r²SCAN predicts that BaCrCoP2 [I-4m2] has a net magnetic moment μ of 0.22 Bohr magnetons per atom. r²SCAN gives Na3Al(PO4)2 [C2/m] an average partial charge on sodium by Bader partitioning of 0.89 e, an average partial charge on aluminum by Bader partitioning of 2.62 e, an average partial charge on phosphorus by Bader partitioning of 3.88 e and an average partial charge on oxygen by Bader partitioning of -1.63 e. r2SCAN shifted to the HSE06 gap predicts that Cs2Cu(CO3)2 [Fdd2] has a long-wavelength refractive index of 1.64, an optical dielectric constant of 2.67, a n at 589 nm of 1.67, a Δn (long-wavelength limit) of 0.141, a Δn at 589 nm of 0.165 and an Abbe value of 21. r²SCAN gives Ta3Rh4Cu [Pmma] an absorption cross section per unit volume of a small sphere in water from 400 to 700 nm of 11 μm²/μm³ and an absorption cross section per unit volume of a small sphere in water from 700 to 1350 nm of 4.0 μm²/μm³. r2SCAN+U+rVV10 gives Tl2CrBr4 [I4/mmm] a plasma energy of 1.71 eV, a √⟨v_F²⟩ of 5.81 ×10⁵ m/s, a resistivity–mean free path product (ρλ) of 101 ×10⁻¹⁶ Ω m², a minimum plasma frequency of 0.12 eV, a maximum Drude plasma frequency of 2.10 eV and a resistivity–mean free path product along the best axis of 67.3 ×10⁻¹⁶ Ω m². r2SCAN+rVV10 gives Ba2YSb2 [Ibam] a shear modulus G of 11.3 GPa, an elastic modulus of 30.4 GPa, a Poisson ratio of 0.35, a crystallographic density D_x of 4.94 g/cm3, a bulk modulus of elasticity of 33.1 GPa and a universal elastic anisotropy (A_U) of 1.7. r²SCAN predicts that MgNbPd4 [C2/m] has a volume per atom of 15.5 A^3/atom. r2SCAN+rVV10 shifted to the HSE06 gap predicts that Y2O2IBr [P4mm] has a direct absorption onset at α = 1 μm⁻¹ of 5.19 eV, a theoretical absorption threshold measured from the band-gap energy of 0.65 eV, a direct absorption onset at α = 10 μm⁻¹ of 5.53 eV, an optical absorption coefficient for vertical transitions at a wavelength of 589 nm of 0.00 per μm and an ideal PCE at 0.5 μm absorber thickness (direct transitions only) of 0.0 %. r²SCAN gives Bi2RuO5 [P21/c] an E_form of -1.15 eV/atom. r²SCAN gives CrRh4CuAl2 [P4/mmm] a product of resistivity and electron mean free path along the least favourable axis of 22.1 ×10⁻¹⁶ Ω m². r2SCAN+rVV10 predicts that Tl2OsBr4Cl2 [C2/m] has a hole effective mass along the b axis of 3.2 m_e, an effective hole mass along a direction 9° from the a axis of 3.5 m_e and a hole effective mass at 9 degrees from the direction perpendicular to the ab plane of 5.3 m_e. r2SCAN+rVV10 predicts that Ba2SnTe5 [Cm] has a theoretical band gap with SOC of 0.00 eV. r²SCAN gives MgNiIn5 [P4/mmm] a bare Drude plasma energy of 7.06 eV, an energy of the lowest-lying plasmon of 11.75 eV, a quasi-static Q_LSPR (−ε_1/ε_2) at 633 nm of 0.91, an opaque-surface solar absorptance α_sol of 21 %, a luminous transmittance of a 10 nm thick film of 15 % and a spectral width of the hyperbolic regime of 0.00 eV. r²SCAN gives Y3Mg3Ir2Ga [P-62m] a plasma energy of 3.39 eV, a √⟨v_F²⟩ of 4.47 ×10⁵ m/s, a resistivity–mean free path product (ρλ) of 20.2 ×10⁻¹⁶ Ω m², a minimum plasma frequency of 2.67 eV, a maximum Drude plasma frequency of 4.50 eV and a resistivity–mean free path product along the best axis of 11.4 ×10⁻¹⁶ Ω m². r²SCAN predicts that La3FeInS7 [P6_3] has an electron density-of-states effective mass of 7.1 m_e, a CB effective density of states at room temperature of 4.8e+20 cm⁻³, an energy separation to the next conduction band of the same spin of 0.19 eV, an effective hole mass of 4.8 m_e, a hole density-of-states effective mass of 5.9 m_e and a N_v at room temperature of 3.6e+20 cm⁻³. r²SCAN gives PtCu5Zn6 [Immm] an absorption cross section per unit volume of a small sphere in water from 400 to 700 nm of 27 μm²/μm³ and an absorption cross section per unit volume of a small sphere in water from 700 to 1350 nm of 0.99 μm²/μm³.